Calculated properties

We ran r2SCAN+rVV10 on the band of the Mo-C stretch of C bonded to three Mo, O and W (the lower in wavenumber of 2 such; one mode per cell) at the reacting site after the step W(CO)6 → W(CO)5* + CO* on pristine Mo(110) (cell area 1.1 nm²) (remark: such values missed their lab check in r2SCAN+rVV10; the product may have lower forms) and found that its harmonic wavenumber is 341 cm-1.

We ran RPBE on rescaled r2SCAN geometries on brittle cleavage on a (111) plane containing an interstitial boron layer in Rh (space group Fm-3m, no. 225) (4.0 B atoms/nm² (1 per 4 primitive surface cells), charge-neutral supercell, cleaved between atomic layers 2.19 Å apart) (remark: not checked against measurements; may be of another magnetic state) and found that its change in rigid work of separation per B atom relative to the pure crystal is 0.27 eV, its rigid-block cohesive strength estimated at the separation of maximum traction in r2SCAN is 30.1 GPa and its relative change in maximum cleavage stress with respect to the pristine crystal, estimated at the separation where the r²SCAN traction peaks is 1.2 %.

We ran LAK on r2SCAN geometries on an O atom (bonded to 1 In and 3 Zn; 2.82 Å from the defect) at interstitial H (charge -1; as H on metal; nearest metals In at 1.8 Å, In at 2.0 Å, Zn at 2.9 Å, Zn at 3.1 Å and In at 3.4 Å) in amorphous In-Zn mixed oxide with a molar In-to-Zn ratio of 2:1 (remark: such values missed their lab check; a learned potential made the glass; usually not the lowest form at this charge) and found that its nuclear quadrupole coupling constant C_Q of ¹⁷O is 1.66 MHz.

When interstitial O in amorphous Ga-Zn oxide (Ga:Zn = 5:1) (at a site where it rests at charge 0 as a peroxide ion, with O bonded to Ga at 1.89 Å, and O bonded to Ga at 1.93 Å, Ga at 1.96 Å, Fermi level at the conduction band minimum, against ½O2) is calculated with r²SCAN (remark: a learned potential made the glass; not checked against measurements, and a related check on crystals missed; a single hole may be bound too weakly; one site in one model; a lower form of another sort isn't counted), the formation energy at charge -1 is -0.10 eV.

We ran HSE on the Al(Hf)–W(Hf) center in HfZrO4 (space group Pc, no. 7) (polar orthorhombic phase, Hf and Zr in alternate (001) planes, charge -2, spin 3/2, about C1 symmetry, nucleus: O with 2 Zr at 2.01 to 2.14 Å and 1 W at 2.07 Å, 2.07 Å from the atom with the most spin) and found that its smallest-magnitude principal value of the ¹⁷O hyperfine tensor is 1.23 MHz, its intermediate-magnitude principal value of the ¹⁷O hyperfine tensor is -4.24 MHz, its largest-magnitude principal value of the ¹⁷O hyperfine tensor is -4.97 MHz and its core-polarization contribution to the ¹⁷O isotropic hyperfine coupling constant is 1.26 MHz.

We ran LDA on La,Ta co-doped antipolar orthorhombic Pbca Hf0.5Zr0.5O2 with 6.25% La and 6.25% Ta on the cation sites (in-plane cell vectors of the polar phase's (001) plane scaled by +2% biaxial strain, own orientation of lowest energy, one special quasi-random Hf14Zr14La2Ta2O64 cell) (remark: not checked against measurements) and found that its calculated E_g (counting any defect levels) is 3.41 eV.

We ran DD-r2SCAN on a Tc(Zr) center in monoclinic ZrO2 (μ_tot(q = -1) = 2 μB, μ_tot(q = -2) = 1 μB) (remark: the spin is unsure; the host also self-traps holes; such values missed their lab check) and found that its emission bandwidth at 0 K for hole capture by a center of charge -2 is 0.54 eV.

We ran r2SCAN+rVV10 on the reaction Si-O + HBr → Si-Br + H-O of one molecule with one Si-O bond in fluorosilicate glass (SiOF) with 7% F (modelled as Si36F8O68) (at one 1.62 Å bond picked for a low transition state, with the attacked Si bonded to 1 F and 3 O, and the leaving O to 2 Si at an angle of 133° to the bond, in the product) (remark: the glass is a bond-switching model) and found that its net charge on the attacked Si by Bader partitioning is 3.16 e, its q_Bader(leaving O) is -1.46 e, its Bader charge of the bromine from the molecule is -0.68 e and its QTAIM charge of the transferred H atom is 0.67 e.

We ran PBEsol on r2SCAN+rVV10 geometries on a shorted capacitor of polar (Pca21) Hf0.5Zr0.5O2 (001) between W(110) electrodes (8 cation planes thick, ordered alloy, bcc W strained to fit the film, abrupt single-domain model, polarization counted from cubic fluorite, with Mg in place of all the outermost cations and 1 O removed for each outermost cation at its top interface, at the top electrode) (remark: the same calculation in r2SCAN+rVV10 missed its lab check; includes any change in the interface's bonding) and found that its ferroelectric modulation of the electron barrier height (polarisation away from minus towards the electrode) is 0.31 eV.

We ran HSE on the Ga(Al)–Ga(Al) center in alpha-Al2O3 (space group R-3c, no. 167) (charge +1, spin 1/2, about C1 symmetry, nucleus: Al with 6 O at 1.84 to 1.96 Å, 1.91 Å from the atom with the most spin) (remark: the isotropic part lacks core polarization) and found that its a_iso(²⁷Al) is -15.1 MHz and its ²⁷Al dipolar hyperfine coupling b (A_∥ = a_iso + 2b) is 0.93 MHz.

When the reaction Al(CH3CH(CH2)CH3)2(iPr-amd)* → Al(CH3CH(CH2)CH3)2* + iPr-amd* on Al-terminated Ni2Al3(10-11) (iPr-amd: N,N'-diisopropylacetamidinate) is calculated with rev-vdW-DF2 (remark: this method missed its lab check; the barrier may be far too high, as the path may not begin at the reactant's lowest pose), the E_TS − E_IS, with the adsorbed reactant as initial state is 0.59 eV and the apparent activation barrier, referenced to the gas-phase reactant is -1.04 eV.

We ran r2SCAN with semicore states on an In atom (bonded to 5 O at 2.08 to 2.25 Å) in a-InGaZnO (In:Ga:Zn = 2:1:3) (pristine, quenched model 3) (remark: such values missed their lab check, which had only other elements; a learned potential made the glass) and found that its C_Q(¹¹⁵In) is 127 MHz.

When the reaction Si-H* + Si3H8 → Si-SiH2(SiH3)* + SiH4 (ligand exchange on a hydrogen-ended surface) on Si(100)-(2×1) with a monolayer of hydrogen (one H on every dimerized Si) (1.18 nm² supercell) is calculated with rev-vdW-DF2//r2SCAN+rVV10 (remark: not checked against measurements), the E(pre-reaction complex) − E(surface) − E(gas-phase reactant) is -0.51 eV, the overall reaction energy ΔE (isolated reactants → isolated products) is -0.44 eV, the net energy change for adsorption plus surface reaction, starting from separated reactants and excluding product desorption is -0.62 eV and the ΔE_des (gaseous product) is 0.18 eV.

We ran HSE on the C(O)–Fe(Ga) center in β-Ga2O3 (most favourable atomic arrangement for each defect charge) (remark: the supercell may bias an open shell's anisotropy; not checked against measurements) and found that its ∂E^f/∂ε_biax, (001) plane, tensile ε > 0, q = +1, E_F = VBM is -248 meV/% and its strain derivative of the defect formation energy under uniaxial tension along [100], charge state +1, Fermi level at the VBM is -103 meV/%.

We ran transition-state theory on r2SCAN+rVV10 on the reaction N2H4(g) → NH2* + NH2* (dissociative adsorption; NH2 goes to the N atom and NH2 to the In atom) at two bonded surface atoms (bare In and bare N) on InN(10-10) surface without adsorbates (1.61 nm² surface cell) (remark: this method missed its lab check on barriers; a higher saddle may lie on the way) and found that its log10 of the rate in s⁻¹ per unoccupied site for gas-phase reactant at 1 Torr crossing the barrier at 550 °C is -4.6, its log10 of the rate in s⁻¹ per unoccupied site for gas-phase reactant at 1 Torr crossing the barrier at 700 °C is -3.2, its log₁₀ of the first-order rate constant for reaction from the adsorbed state, in s⁻¹, at 400 °C is -8.5, its log₁₀ of the first-order rate constant for reaction from the adsorbed state, in s⁻¹, at 550 °C is -3.9 and its log₁₀ of the first-order rate constant for reaction from the adsorbed state, in s⁻¹, at 700 °C is -0.7.

We ran r2SCAN+rVV10 on the ligand transfer Cl* + Al(CH3)3 → CH3* + AlCl(CH3)2, which hands CH3 to the added Co atom (originally bonded to 4 Cl) on CoCl2(10-14) with one added CoCl2 unit (1.49 nm² cell) (remark: this method missed its lab check on barriers; a higher saddle may lie on the way; a lower path may exist; the products lie above the transition state; the saddle covers only part of the step) and found that its intrinsic barrier from the adsorbed state is 0.22 eV, its E_TS − E_separated reactants is -0.97 eV and its overall energy barrier, desorption included (largest energy rise from any state to any later state) is 1.49 eV.

We ran transition-state theory on PBEsol on an isolated molybdenum adatom on the (0001) surface of titanium subjected to 3% tensile biaxial strain (remark: not checked against measurements; a lower route may have been missed; functionals disagree on its spin) and found that its adatom hop rate per path along the easy diffusion direction at 25 °C is 4.1e+08 s⁻¹, its adatom hop rate per path along the easy diffusion direction at 100 °C is 2.2e+09 s⁻¹, its adatom hop rate per path along the easy diffusion direction at 250 °C is 1.5e+10 s⁻¹ and its adatom hop rate per path along the easy diffusion direction at 400 °C is 4.4e+10 s⁻¹.

When the AlI2–I bond-breaking step AlI3* → AlI2* + I* on Al-terminated Al3Ta(110) with 8.6 CH3O nm⁻² preadsorbed (surface cell area 1.4 nm²) is calculated with RPBE//rev-vdW-DF2 (remark: the layer has a lower arrangement that the search missed; the surface itself rearranges; only an estimate, as no saddle converged; it binds differently on the clean surface), the transition-state destabilisation relative to the clean surface, both energies referenced to the gas (positive = less stable) is 3.17 eV.

We ran HSE06-D3(BJ)//r2SCAN+rVV10 on the reaction Sn* + 4 F* + 2 CH3CN(g) → Sn vacancy + SnF4(CH3CN)2(g) at a top Sn atom (originally bonded to 5 O and 1 F) on fluorinated (110)-oriented rutile SnO2 with a surface fluorine concentration of 9.3 atoms nm⁻² (1.29 nm² surface cell) (remark: not checked against measurements; sensitive to the slab's thickness) and found that its ΔE_rxn per atom removed (overall reaction) is 4.48 eV.

We ran RPBE//rev-vdW-DF2 on Al(C2H5)3 on RuAl(100) with Al termination and an F precoverage of 11.2 per nm² (surface cell area 1.07 nm²) (remark: the same calculation in rev-vdW-DF2 missed its lab check on clean surfaces; the layer rearranges into a higher form than its reference, and a lower one may exist; it may split as it lands; it binds differently on the clean surface) and found that its adsorption energy relative to that on the clean surface (positive = destabilized) is 0.15 eV.

We ran r²SCAN on a Ga-site vacancy close to the interface of Si3N4 on the polar Al0.25Ga0.75N faces (depth 3.9 Å in Al0.25Ga0.75N, interface 2 = N-polar (000-1) Al0.25Ga0.75N meeting Si3N4, 4 N nearest neighbours) (remark: one site in one model; shallow levels aren't counted; a nearby site is lower; a lower state of another sort isn't counted; the defect moves or rebonds away from this site) and found that its charge state with minimum formation energy at the Al0.25Ga0.75N VBM is 3 e and its stable charge state at the CBM of Al0.25Ga0.75N is -3 e.

We ran LAK on r2SCAN geometries on an O atom (neighbours Ga at 1.97 Å (which has 6 O), In at 2.06 Å (5 O), In at 2.22 Å (6 O), Ga at 2.30 Å (5 O); 2.05 Å from the defect) at an O vacancy (charge +2; the missing O was bonded to 2 In and 1 Ga; nearest metals In at 2.2 Å, In at 2.2 Å, Ga at 2.9 Å, In at 3.1 Å and Ga at 3.2 Å) in amorphous In-Ga mixed oxide with a molar In-to-Ga ratio of 2:1 (remark: such values missed their lab check; a learned potential made the glass) and found that its nuclear quadrupole coupling constant C_Q of ¹⁷O is 2.71 MHz and its quadrupolar asymmetry is 0.69.

We ran r2SCAN+rVV10//rev-vdW-DF2 on CH3CH2OH* → CH2CH2OH* + H* on Ru(0001) at a DMBD precoverage of 1.3 nm⁻² (1.59 nm² cell, dmbd: 2,3-dimethylbutadiene) (remark: not checked against measurements) and found that its energy of reaction with all species adsorbed separately is -0.16 eV.

When O-deficient site (V_O) with 2 H added, close to the a-SiO2/a-InGaZnO4 interface (3.1 Å from interface 2 on the amorphous InGaZnO4 side) is calculated with HISS (remark: one site in one model; shallow levels aren't counted; the passivant doesn't stay bonded at the defect), the equilibrium charge state for E_F = E_VBM of a-InGaZnO4 is 4 e and the charge state of lowest formation energy at the conduction band minimum of amorphous InGaZnO4 is 2 e.